{"compound": "TiN", "space_group": "Fm-3m", "system": "O trapped at a vacancy of N, O next to 6 Ti", "method": "r²SCAN", "O LVM energy (lowest of 3 modes, fixed host) [meV]": 47, "second-lowest of the three local vibrational mode energies of O (host atoms fixed) [meV]": 47, "highest O vibrational frequency ħω in the rigid-lattice approximation [meV]": 47}